Computed values

1. monoclinic NOClF2 [Cm, #8]: the Bethe-Salpeter equation for an X-ray absorption spectrum (on r²SCAN's bands) O K-edge XANES first-peak cross section (BSE) 9.054 Mb